In the lab, TlI (Pm-3m) shows a density of 7.37 g/cm³ (high-temperature cubic, powder, 293 K, X-ray density, X-ray diffraction) and a cohesive energy of 98.9 kcal/mol, or 2.14 eV per atom (CsCl type). Calculations on CsCl-type thallous iodide in Pm-3m, no. 221 with r2SCAN+rVV10 yield a mass per unit volume of 7.50 g/cm³, an energy relative to competing phases of 9 meV/atom and an E_coh per atom of 2.62 eV per atom.
Calculations on Si7B6O23 in Ima2 with DFT (r2SCAN) yield a mass per unit volume of 1.22 g/cm³.
Calculations on NaLaBe4N4 in I422, no. 97 with DFT (r2SCAN) yield a mass per unit volume of 3.82 g/cm³ and an E_coh per atom of 5.07 eV per atom.
Calculations on LiCuF2 in R-3m, no. 166 with DFT (r2SCAN) yield a mass per unit volume of 4.35 g/cm³, an energy relative to competing phases of 51 meV/atom and an E_coh per atom of 4.03 eV per atom.
With DFT (r2SCAN), we obtain for MgMn4BeAs4 in I-42m, no. 121 a mass per unit volume of 4.64 g/cm³, an energy relative to competing phases of 77 meV/atom and an E_coh per atom of 3.38 eV per atom.
Calculations on K2Pt4Zn3 in Ibam with DFT (r2SCAN) yield a mass per unit volume of 8.76 g/cm³, an E_coh per atom of 3.38 eV per atom and a total DOS at the Fermi energy of 0.277 per eV per atom.
Calculations on Sr2NiMnO6 in Fm-3m, no. 225 with r2SCAN+U yield a mass per unit volume of 5.66 g/cm³ and a total DOS at the Fermi energy of 0.55 per eV per atom.
Calculations on MnPt2N in I4/mmm, no. 139 with DFT (PBE) yield a mass per unit volume of 15.08 g/cm³, an energy relative to competing phases of 298 meV/atom, an E_coh per atom of 5.06 eV per atom and a total DOS at the Fermi energy of 0.48 per eV per atom.
With DFT (r2SCAN), we obtain for TiTaFeB2 in Cmmm, no. 65 a mass per unit volume of 9.43 g/cm³, an E_coh per atom of 6.66 eV per atom and a total DOS at the Fermi energy of 0.454 per eV per atom.
When Sb2O3 (Fd-3m) is measured, the density is 5.58 g/cm³ (senarmontite). With r2SCAN+D4, we obtain for alpha-diantimony trioxide a mass per unit volume of 5.59 g/cm³ and an energy relative to competing phases of -37 meV/atom.
With DFT (r2SCAN), we obtain for T′-phase samarium cuprate a mass per unit volume of 7.75 g/cm³ and an energy relative to competing phases of -17 meV/atom.
When Mg2Sn (Fm-3m) is measured, the density is 3.53 g/cm³ (298 K). With DFT (r2SCAN), we obtain for antifluorite magnesium stannide in Fm-3m, no. 225 a mass per unit volume of 3.60 g/cm³, an energy relative to competing phases of -65 meV/atom and an E_coh per atom of 2.49 eV per atom.